Simulation summary

r²SCAN+SOC run on InAl3Zn4Rh4Ir4 in P-42m (remark: doubtful: it includes the strain energy of another functional's geometry) finished: excess enthalpy over a mechanical mixture of P-43m IrRhZnAl and P-43m IrRhZnIn = 17.87 meV/atom